Simulation summary

At the rev-vdW-DF2 level, the band of the C-C stretch of CH3 bonded to C (mixed with the N-C stretch of CH2 bonded to C and N; the lower in wavenumber of 2 such; 2 modes per cell) at the reacting site after the step O-H* + O-Hf(NEtMe)3* → (O)2Hf(NEtMe)2* + HNEtMe (earlier: Hf(NEtMe)4 binds at O-H and loses NEtMe as HNEtMe) on OH-terminated amorphous SiO2 (4.1 OH nm⁻²) (cell covering 1.5 square nanometres) (remark: not checked against measurements; one small patch, and a learned potential made the glass; the product may have lower forms) shows an absolute IR intensity A per cell (E-field perpendicular to the surface) of 40 km/mol.